Calculated properties

Q: What does DFT-r2SCAN give for V_O with 2 N substituted for 2 adjacent O near the amorphous SiO₂/amorphous InGaZnO₄ interface (model 2) (3.2 Å into the amorphous InGaZnO4 from interface 1) (remark: one site in one model; one charge is only metastable; the glass itself may hold the carrier; the defect moves or rebonds away from this site; includes a wider rearrangement of the stack; an unsure charge correction; the same calculation in HSE06 missed its lab check)?
A: The (+4/+3) charge transition level above the VBM of amorphous InGaZnO₄ is 1.82 eV.

Task: estimate the TASK result for Cu replacing Ga, plus added H, near the interface of an amorphous Al₂O₃ layer on amorphous InGaZnO₄ (1.9 Å into the amorphous InGaZnO4 from interface 1) (remark: one site in one model; one charge is only metastable; the glass itself may hold the carrier; includes a wider rearrangement of the stack; its depth differs with its charge; the same calculation in HSE06 missed its lab check).
Answer: (+3/0) charge transition level above the VBM of amorphous InGaZnO₄ -0.18 eV and (+2/+1) charge transition level above the VBM of amorphous InGaZnO₄ -0.85 eV